crystal  system  functional  remark  A_iso(³³S) [MHz]  anisotropic ³³S hyperfine parameter b (A∥ = a + 2b) [MHz]
monoclinic HfO2  nearest-neighbor S_O–S_O pair, charge -1, spin 1/2, on the O site with 3 Hf at a mean 2.08 Å and the O site with 3 Hf at a mean 2.08 Å, about C1 symmetry, nucleus: S with 4 Hf at 2.40 to 3.09 Å and 1 O at 2.72 Å, part of the defect, 2.41 Å from the atom with the most spin  DFT-HSE06  the isotropic part lacks core polarization  2.20  -0.28
4H-SiC  point defect S_Si, 4H polytype, charge -1, spin 1/2, on the quasi-cubic site of Si, about Cs symmetry, nucleus: S with 3 C at 1.87 to 1.92 Å, part of the defect, 1.91 Å from the atom with the most spin  DFT-HSE06  the isotropic part lacks core polarization  708  10.7